Simulation summary

Al (111) on top of GaS (0001) by r²SCAN+rVV10 with HSE06 band edges (remark: this method failed a lab check: a barrier's change between two metals on one substrate) -> electron barrier 0.398 eV, hole barrier 1.88 eV